Computed values

Crystal & Symmetry & Method & Remark & Excess enthalpy over a mechanical mixture of R3m InGa$_4$Sb$_5$ and R3m InAl$_4$Sb$_5$ [meV atom⁻¹] \\
\hline
monoclinic Ga$_3$Al$_5$In$_2$Sb$_{10}$ & No. 6 & DFT-r2SCAN & doubtful: it includes the strain energy of another functional's geometry & 2.116 \\